DFT results

Q: What does PBEsol on HSE06 geometries give for an O–O defect pair (ON–ON) in AlN (charge +1, spin 1/2, about Cs symmetry, nucleus: Al with 2 N at 1.88 to 1.91 Å and 2 O at 1.99 to 2.00 Å, with the most spin) (remark: this charge is never the stable one; the isotropic part lacks core polarization)?
A: The a_iso(²⁷Al) is 415 MHz and the ²⁷Al dipolar hyperfine coupling b (A_∥ = a_iso + 2b) is 18.2 MHz.

Q: What does HSE06 give for Pt at an interstitial site (Ptᵢ) in sapphire (Al₂O₃) (charge -1, spin 1/2, about C1 symmetry, nucleus: Al with 5 O at 1.79 to 2.07 Å, 2.31 Å from the atom with the most spin) (remark: this charge is never the stable one; the isotropic part lacks core polarization)?
A: The a_iso(²⁷Al) is 113 MHz and the ²⁷Al dipolar hyperfine coupling b (A_∥ = a_iso + 2b) is 5.98 MHz.